crystal	symmetry	method	result
Na4Ta3NbO12	Im-3m	DFT-PBEsol	G_VRH 114.2 GPa; Hill-averaged Young's modulus 288.6 GPa; c11 461.9 GPa; c12 73.82 GPa; c44 78.94 GPa
KCoS2	R3m, #160	PET-OMat-S (machine-learned potential)	G_VRH 35.37 GPa; Hill-averaged Young's modulus 89.18 GPa; c11 122.9 GPa; c12 47.26 GPa; c13 28.77 GPa; c33 107.6 GPa
Mg3NBi	Pm-3m	PET-OMAD-S (machine-learned potential)	G_VRH 52.36 GPa; Hill-averaged Young's modulus 127.7 GPa; c11 125.5 GPa; c12 50.91 GPa; c44 65.76 GPa; Poisson's ratio (Hill) 0.219
CuAlSeTe	Cc, #9	PET-OMAD-S (machine-learned potential)	G_VRH 24.02 GPa; Hill-averaged Young's modulus 63.78 GPa; Poisson's ratio (Hill) 0.328; speed of sound (longitudinal, polycrystalline) 4.267 km/s; aggregate shear-wave velocity VS 2.161 km/s; Debye temperature ΘD from the average sound velocity 250.1 K
AgCd2InSe2S2	Fmm2, #42	DFT-PBEsol	G_VRH 15.73 GPa; Hill-averaged Young's modulus 43.21 GPa; Poisson's ratio (Hill) 0.373; speed of sound (longitudinal, polycrystalline) 3.808 km/s; aggregate shear-wave velocity VS 1.712 km/s
SnSiSe3	R-3, #148	DFT-PBEsol	G_VRH 18.96 GPa; Hill-averaged Young's modulus 49.42 GPa; c11 94.35 GPa; c12 49.76 GPa; c13 30.17 GPa; c33 34.77 GPa
LaPbSOCl	Pm, #6	SevenNet-0+D3(BJ) (machine-learned potential)	G_VRH 13.50 GPa; Hill-averaged Young's modulus 36.42 GPa; highest Γ-point phonon frequency of the simulation cell 424.2 cm^-1; Poisson's ratio (Hill) 0.349; speed of sound (longitudinal, polycrystalline) 3.204 km/s; aggregate shear-wave velocity VS 1.544 km/s
Ba5RaAs3I3	Cm, #8	DFT-PBEsol	G_VRH 14.25 GPa; Hill-averaged Young's modulus 36.23 GPa; highest Γ-point phonon frequency of the simulation cell 134.7 cm^-1; E_mix (ref. Ra2AsI and Ba2AsI, both R-3m) 1.706 meV atom⁻¹; Poisson's ratio (Hill) 0.271; speed of sound (longitudinal, polycrystalline) 2.968 km/s
Ti4CuZn	P4/mmm, #123	PET-OMat-S (machine-learned potential)	G_VRH 46.54 GPa; Hill-averaged Young's modulus 122.1 GPa; c11 168.3 GPa; c12 55.31 GPa; c13 99.18 GPa; c33 131.3 GPa
GaAl3N2P2	P3m1, #156	WC	G_VRH 52.12 GPa; Hill-averaged Young's modulus 136.2 GPa; c11 183.4 GPa; c12 75.45 GPa; c13 76.62 GPa; c33 238.2 GPa
CuIn2SbSe2	I-4m2	DFT-PBEsol	G_VRH 19.69 GPa; Hill-averaged Young's modulus 52.64 GPa; c11 89.15 GPa; c12 30.63 GPa; c13 45.34 GPa; c33 64.74 GPa
TiFeCoAl	F-43m	DFT-PBEsol	G_VRH 133.6 GPa; Hill-averaged Young's modulus 329.7 GPa; c11 388.5 GPa; c12 115.9 GPa; c44 131.8 GPa; Poisson's ratio (Hill) 0.234
Hg5Zn2S7	I-4m2	PET-OMat-S (machine-learned potential)	G_VRH 19.72 GPa; Hill-averaged Young's modulus 52.73 GPa; c11 85.20 GPa; c12 27.40 GPa; c13 47.35 GPa; c33 71.97 GPa
Zr3MoPd2Si3	Amm2, #38	PET-OMat-S (machine-learned potential)	G_VRH 79.55 GPa; Hill-averaged Young's modulus 204.4 GPa; Poisson's ratio (Hill) 0.285; speed of sound (longitudinal, polycrystalline) 5.996 km/s; aggregate shear-wave velocity VS 3.289 km/s; Debye temperature ΘD from the average sound velocity 426.9 K
TiFeNiAl	F-43m, #216	PET-OMat-S (machine-learned potential)	G_VRH 58.19 GPa; Hill-averaged Young's modulus 156.4 GPa; c11 199.2 GPa; c12 150.9 GPa; c44 103.3 GPa; Poisson's ratio (Hill) 0.344
WNi3	Pm-3m, #221	MACE-MPA-0 (machine-learned potential)	G_VRH 63.51 GPa; Hill-averaged Young's modulus 173.3 GPa; c11 271.2 GPa; c12 183.1 GPa; c44 81.14 GPa; Poisson's ratio (Hill) 0.364